Within HSE06 on r2SCAN geometries, an In atom (bonded to 5 O; to 6 O without the defect; 2.62 Å from the defect) at an O vacancy holding two H (charge +2; as one H on metal and a hydroxyl; the missing O was bonded to 4 In; nearest metals In at 1.9 Å, In at 2.0 Å, In at 2.4 Å, In at 2.6 Å and In at 3.3 Å) in amorphous ternary oxide containing indium and zinc in a mole ratio of 2 to 1 (remark: such values missed their lab check, which had only other elements; a learned potential made the glass; includes a lasting rearrangement of the glass; the sign means little, as η is near 1) is found to have a quadrupole coupling C_Q of ¹¹⁵In of 188 MHz.
An In atom (bonded to 6 O; 2.85 Å from the defect) at interstitial H (charge +1; as a hydroxyl; nearest metals In at 2.5 Å, In at 2.6 Å, In at 2.7 Å, In at 2.8 Å and In at 2.9 Å) in In2O3 with an amorphous structure was studied in r²SCAN (remark: such values missed their lab check, which had only other elements; a learned potential made the glass), where its quadrupole coupling C_Q of ¹¹⁵In equals -224 MHz and its field-gradient asymmetry η equals 0.15.
Within HSE06 on r2SCAN geometries, an In atom (bonded to 4 O and 2 H; to 4 O without the defect; 1.82 Å from the defect) at an O vacancy holding two H (charge 0; as two H on metals; the missing O was bonded to 1 In and 3 Zn; nearest metals Zn at 1.8 Å, In at 1.8 Å, Zn at 2.2 Å, Zn at 2.7 Å and In at 3.2 Å) in amorphous ternary oxide containing indium and zinc in a mole ratio of 1 to 2 (remark: such values missed their lab check, which had only other elements; a learned potential made the glass; the sign means little, as η is near 1) is found to have a quadrupole coupling C_Q of ¹¹⁵In of 200 MHz.
Within LAK on r2SCAN geometries, an In atom (bonded to 5 O; to 6 O without the defect; 3.63 Å from the defect) at an O vacancy holding one H (charge +1; as H on metal; the missing O was bonded to 3 In; nearest metals In at 2.1 Å, In at 2.2 Å, In at 2.2 Å, In at 3.0 Å and In at 3.5 Å) in non-crystalline In–Ga–Zn oxide with [In]:[Ga]:[Zn] = 4:1:1 (remark: such values missed their lab check, which had only other elements; a learned potential made the glass; the sign means little, as η is near 1) is found to have a quadrupole coupling C_Q of ¹¹⁵In of -222 MHz.
Within r²SCAN, an In atom (bonded to 6 O; to 5 O without the defect; 2.47 Å from the defect) at interstitial H (charge +1; as a hydroxyl; nearest metals In at 2.5 Å, In at 2.6 Å, In at 2.7 Å, In at 2.7 Å and Ga at 3.2 Å) in amorphous ternary oxide containing indium and gallium in a mole ratio of 2 to 1 (remark: such values missed their lab check, which had only other elements; a learned potential made the glass) is found to have a quadrupole coupling C_Q of ¹¹⁵In of 256 MHz and a field-gradient asymmetry η of 0.33.
An In atom (bonded to 6 O at 2.12 to 2.53 Å) in amorphous In-Ga-Zn oxide (In:Ga:Zn = 3:1:1) (defect-free, quenched sample 7) was studied in LAK on r2SCAN geometries (remark: such values missed their lab check, which had only other elements; a learned potential made the glass), where its quadrupole coupling C_Q of ¹¹⁵In equals 212 MHz.
An In atom (neighbours O at 2.10, 2.17, 2.18, 2.20, 2.33 and 2.49 Å; nearest metal Zn at 3.01 Å; 2.93 Å from the defect) at interstitial H (charge +1; as a hydroxyl; nearest metals Zn at 2.5 Å, In at 2.8 Å, In at 2.9 Å, In at 3.0 Å and In at 3.0 Å) in non-crystalline In–Ga–Zn oxide with [In]:[Ga]:[Zn] = 10:1:1 was studied in r²SCAN (remark: such values missed their lab check, which had only other elements; a learned potential made the glass; the structure isn't a minimum in HSE06; includes a lasting rearrangement of the glass), where its quadrupole coupling C_Q of ¹¹⁵In equals 131 MHz and its field-gradient asymmetry η equals 0.66.
An In atom (bonded to 6 O; 3.52 Å from the defect) at interstitial H (charge -1; as H on metal; nearest metals Zn at 1.6 Å, In at 1.9 Å, Zn at 2.7 Å, Zn at 3.0 Å and Zn at 3.1 Å) in amorphous ternary oxide containing indium and zinc in a mole ratio of 1 to 3 was studied in r²SCAN (remark: such values missed their lab check, which had only other elements; a learned potential made the glass; usually not the lowest form at this charge; the sign means little, as η is near 1), where its quadrupole coupling C_Q of ¹¹⁵In equals -338 MHz and its field-gradient asymmetry η equals 0.96.
An In atom (bonded to 5 O; 3.37 Å from the defect) at interstitial H (charge -1; as H on metal; nearest metals Zn at 1.6 Å, In at 2.1 Å, In at 2.6 Å, In at 3.0 Å and In at 3.4 Å) in non-crystalline In–Ga–Zn oxide with [In]:[Ga]:[Zn] = 2:1:2 was studied in r²SCAN (remark: such values missed their lab check, which had only other elements; a learned potential made the glass; usually not the lowest form at this charge), where its quadrupole coupling C_Q of ¹¹⁵In equals 126 MHz and its field-gradient asymmetry η equals 0.76.
Within r²SCAN, an In atom (bonded to 6 O; 3.81 Å from the defect) at interstitial H (charge -1; as H on metal; nearest metals In at 1.8 Å, Zn at 2.4 Å, Zn at 2.5 Å, In at 2.8 Å and Zn at 3.0 Å) in non-crystalline In–Ga–Zn oxide with [In]:[Ga]:[Zn] = 2:1:3 (remark: such values missed their lab check, which had only other elements; a learned potential made the glass; usually not the lowest form at this charge) is found to have a quadrupole coupling C_Q of ¹¹⁵In of -156 MHz and a field-gradient asymmetry η of 0.39.
Within r2SCAN with semicore states, an In atom (bonded to 5 O at 2.06 to 2.32 Å) in amorphous ternary oxide containing indium and gallium in a mole ratio of 3 to 1 (quenched structure 6, no defects) (remark: such values missed their lab check, which had only other elements; a learned potential made the glass) is found to have a quadrupole coupling C_Q of ¹¹⁵In of 138 MHz.
Within HSE06 on r2SCAN geometries, an In atom (bonded to 5 O; to 6 O without the defect; 2.39 Å from the defect) at an O vacancy (charge +2; the missing O was bonded to 1 In, 1 Ga and 1 Zn; nearest metals Ga at 1.8 Å, Zn at 2.1 Å, In at 2.4 Å, Zn at 3.3 Å and In at 3.4 Å) in non-crystalline In–Ga–Zn oxide with [In]:[Ga]:[Zn] = 5:1:3 (remark: such values missed their lab check, which had only other elements; a learned potential made the glass) is found to have a quadrupole coupling C_Q of ¹¹⁵In of 142 MHz.
An In atom (bonded to 6 O; 2.29 Å from the defect) at an O vacancy (charge +2; the missing O was bonded to 1 In and 2 Ga; nearest metals Ga at 1.7 Å, Ga at 2.2 Å, In at 2.3 Å, Zn at 3.1 Å and In at 3.3 Å) in amorphous In-Ga-Zn oxide (In:Ga:Zn = 2:1:1) was studied in LAK on r2SCAN geometries (remark: such values missed their lab check, which had only other elements; a learned potential made the glass; includes a lasting rearrangement of the glass), where its quadrupole coupling C_Q of ¹¹⁵In equals 211 MHz.
Within LAK on r2SCAN geometries, an In atom (neighbours O at 2.06, 2.10 and 2.10 Å; H at 1.68 Å; nearest metal Ga at 3.39 Å; 1.68 Å from the defect) at interstitial H (charge -1; as H on metal; nearest metals In at 1.7 Å, Ga at 2.7 Å, In at 2.8 Å, Ga at 2.8 Å and Ga at 3.4 Å) in amorphous ternary oxide containing indium and gallium in a mole ratio of 1 to 1 (remark: such values missed their lab check, which had only other elements; a learned potential made the glass; usually not the lowest form at this charge) is found to have a quadrupole coupling C_Q of ¹¹⁵In of -439 MHz and a field-gradient asymmetry η of 0.18.
Within r²SCAN, an In atom (with a share of the trapped electrons; neighbours O at 2.14, 2.22, 2.23 and 2.31 Å; nearest metal Ga at 2.74 Å; 2.18 Å from the defect) at an O vacancy (charge 0; the missing O was bonded to 1 In and 2 Ga; nearest metals Ga at 1.6 Å, Ga at 2.1 Å, In at 2.2 Å, Ga at 3.0 Å and Ga at 3.3 Å) in amorphous ternary oxide containing indium and gallium in a mole ratio of 1 to 5 (remark: such values missed their lab check, which had only other elements; a learned potential made the glass) is found to have a quadrupole coupling C_Q of ¹¹⁵In of -302 MHz and a field-gradient asymmetry η of 0.27.
Within HSE06 on r2SCAN geometries, an In atom (bonded to 5 O; 3.85 Å from the defect) at an O vacancy (charge +2; the missing O was bonded to 1 In and 2 Zn; nearest metals In at 2.2 Å, Zn at 2.3 Å, Zn at 2.5 Å, In at 3.2 Å and In at 3.7 Å) in amorphous ternary oxide containing indium and zinc in a mole ratio of 5 to 1 (remark: such values missed their lab check, which had only other elements; a learned potential made the glass) is found to have a quadrupole coupling C_Q of ¹¹⁵In of 210 MHz.